First-principles data

Compound & Symmetry & Case & Theory & Remark & Substitution energy E$_{sub}$ [eV] \\
\hline
Ag2ZnSiS4 & Pc & Cl substituting for S (site 2 of 4), 1 in 16 & OFR2 & doubtful: it includes the strain energy of another functional's geometry & 1.61 \\
Al$_4$As$_3$P & P3m1, No. 156 & Si at the As position (site 2 of 3), 1 in 12 & SevenNet-0 (machine-learned potential) & - & 1.33 \\
Mg$_4$STe$_3$ & Pmn2$_1$, No. 31 & O at the S position, 1 in 4 & LDA & doubtful: it includes the strain energy of another functional's geometry & -2.14 \\
Sn3Ge5 & Pmm2 & Bi substituting for Sn (site 1 of 3), 1 in 12 & GGA-PBEsol & - & 0.82 \\
CuAu-type CuInS$_2$ & - & Ge at the In position, 1 in 8 & SevenNet-0 (machine-learned potential) & - & 1.08 \\
M'-type LuO$_4$Ta & - & Nb at the Lu position, 1 in 4 & GGA-PBEsol & doubtful: it relaxed to a cell whose proportions differ from the given one's by over 8% & 5.04 \\
Ga$_3$Mg$_{10}$Zn$_3$ & P-62m, No. 189 & Sn at the Mg position (next to 3 Ga, 2 Mg and 3 Zn), 1 in 20 & PET-OMat-S (machine-learned potential) & - & 0.42 \\
Au$_2$InMg$_3$ & Pmc2$_1$, No. 26 & Sn at the In position, 1 in 4 & HSE06 & - & 0.21 \\
Pb$_7$Se$_3$SnTe$_5$ & P1, No. 1 & Na at the Pb position (site 2 of 7), 1 in 14 & r²SCAN & - & -0.78 \\
Mg4YCu & Cmmm & Pb substituting for Mg (site 2 of 6), 1 in 32 & MS0 & doubtful: it includes the strain energy of another functional's geometry & -0.74 \\
M-O$_4$TaY & - & Cr at the Y position, 1 in 4 & MS0 & doubtful: it includes the strain energy of another functional's geometry & 5.81 \\
MgBi2O6 & P42/mnm & Ti substituting for Mg, 1 in 4 & r2SCAN+SOC & - & -2.77 \\